Crystal  Symmetry  Case  Functional  Remark  A_iso(¹⁷⁷Hf) [MHz]  ¹⁷⁷Hf dipolar HFC A_dip (A∥ = A_iso + 2A_dip) [MHz]
baddeleyite-type HfO2  -  niobium on the hafnium site, charge 0, spin 1/2, about C1 symmetry, nucleus: Hf with 7 O at 2.05 to 2.25 Å, 3.45 Å from the atom with the most spin  DD-PBE0 on HSE06 geometries  hardly checked against measurements for such a metal; the isotropic part lacks core polarization  5.60  -0.15
HfSiO4  I41/amd  Si on Hf's site next to Ti on Hf's site, charge -1, spin 1/2, about Cs symmetry, nucleus: Hf with 8 O at 2.13 to 2.33 Å, 3.47 Å from the atom with the most spin  DD-PBE0 on HSE06 geometries  hardly checked against measurements for such a metal; the isotropic part lacks core polarization  11.8  0.48
monoclinic ZrO2  P21/c  C on O's site next to Hf on Zr's site, charge -1, spin 1/2, on the O site with 4 Zr at a mean 2.21 Å, about C1 symmetry, nucleus: Hf with 6 O at 2.08 to 2.25 Å and 1 C at 2.23 Å, part of the defect, 2.23 Å from the atom with the most spin  r2SCAN on HSE06 geometries  this charge is never the stable one; the isotropic part lacks core polarization  -23.8  -0.81
ordered Hf0.5Zr0.5O2  #7  gallium on the hafnium site next to fluorine on the oxygen site, polar orthorhombic phase, Hf and Zr in alternate (001) planes, charge -1, spin 1/2, on the O site with 2 Hf and 1 Zr at a mean 2.11 Å, about C1 symmetry, nucleus: Hf with 7 O at 2.04 to 2.26 Å, 3.5 Å from the atom with the most spin  DD-PBE0 on HSE06 geometries  this charge is never the stable one; the isotropic part lacks core polarization  6.14  0.59